Simulation summary

Crystal & System & Method & Remark & Result \\
\hline
α-cristobalite SiO$_2$(101) with 4.9 NH$_2$ per nm² & etch step (*O)3Si(NH2) + HF(g) + HF(g) → (*O)3SiF + HF(g) + NH3(g) (HF replacing NH2, with a second HF as the proton's relay), simulation box with 1.63 nm² in-plane area & rev-vdW-DF2//r2SCAN+rVV10 & r2SCAN+rVV10 missed its lab check on barriers; the surface is metastable, as it has a lower form & activation barrier (from the adsorbed state) 0.72 eV; transition-state energy (relative to the separated reactants) -0.67 eV; reverse barrier (from the adsorbed products) 0.73 eV; overall barrier (largest rise from any state to a later one, desorption included) 0.82 eV \\
β-Si3N4(0001) with 6.0 NH2 and 6.0 NH per nm² & reaction N-GaMe2* + N2H4 → N-GaMe(NHNH2)* + CH4 (co-reactant's ligand exchange; following N-H* + GaMe3 → N-GaMe2* + CH4; the grafted Ga is bonded to one N and one NH2 of the surface), 1.50 nm² cell & HSE06-D3(BJ)//r2SCAN+rVV10 with a ωB97M-V cluster correction & r2SCAN+rVV10 missed its lab check on barriers & activation barrier (from the adsorbed state) 1.69 eV; transition-state energy (relative to the separated reactants) 1.16 eV; reverse barrier (from an intermediate) 2.15 eV \\
(100) silicon with a 2×1 dimer reconstruction and every dimer atom singly H-terminated & etch step (*Si)2SiI2 → the surface without it + SiI2(g) (SiI2 leaving; once the site has reacted with 1 HI), simulation box with 1.18 nm² in-plane area & HSE06-D3(BJ)//r2SCAN+rVV10 with a ωB97M-V cluster correction & r2SCAN+rVV10 missed its lab check on barriers; no saddle was found & activation barrier 3.50 eV \\
amorphous GeSe2 & reaction Se-Se + H2 → Se-H + H-Se of one molecule with one Se-Se bond, at the bond with the lowest transition state found & PBE0-D3(BJ) on r2SCAN+rVV10 geometries & barely checked against measurements; a learned potential made the glass; probably about 0.2 eV too low, to judge by coupled cluster on molecules; a higher saddle may lie on the way & activation barrier (from the molecule's lowest state beside the bond) 1.26 eV \\
bare α-Al2O3(0001) & reaction SiH3* → SiH2* + H* (further dissociation; following SiH3(NiPr2) → SiH3* + NiPr2*; the grafted Si is bonded to one O of the surface), 1.37 nm² cell & r2SCAN+rVV10 & not checked against measurements & activation barrier 0.30 eV; reverse barrier 0.79 eV \\
GeSe (amorphous) & reaction Ge-Se + CH3OH → Ge-OCH3 + H-Se of one molecule with one Ge-Se bond, average of 3 typical bonds & r2SCAN on r2SCAN+rVV10 geometries & barely checked against measurements; a learned potential made the glass; probably about 0.2 eV too low, to judge by coupled cluster on molecules; many such bonds gave no path; at some sites a higher saddle may lie on the way & activation barrier (from the molecule's lowest state beside the bond) 2.21 eV \\
clean TiN(100) & reaction SiMe3(NHSiMe3) → SiMe3* + NHSiMe3* (dissociative adsorption), slab model with a 1.16 nm² lateral cell & RPBE//r2SCAN+rVV10 & r2SCAN+rVV10 missed its lab check on barriers; crowded by its periodic images; its electronic state is in doubt & activation barrier (from the adsorbed state) 1.20 eV; transition-state energy (relative to the separated reactants) 2.02 eV; reverse barrier 0.05 eV; overall barrier (largest rise from any state to a later one) 2.02 eV \\
Cl-terminated Si$_{0.5}$Ge$_{0.5}$(100)-(2×1) with one Cl per dimer atom & etch step (*Si)2SiCl2 + HCl(g) → (*Si)SiCl3 + *SiH (HCl breaking the Si-Si back bond; once the site has reacted with 1 Cl2), attack on the 2.33 Å bond of Si, initial distances to Cl, Cl, Si and Si of 2.04, 2.06, 2.33 and 2.33 Å respectively, 1.22 nm² slab cell & rev-vdW-DF2//r2SCAN+rVV10 & r2SCAN+rVV10 missed its lab check on barriers; includes the strain of a crowded layer; one random arrangement of the alloy & activation barrier (from the adsorbed state) 1.71 eV; transition-state energy (relative to the separated reactants) 1.55 eV; reverse barrier 2.08 eV; overall barrier (largest rise from any state to a later one) 1.71 eV \\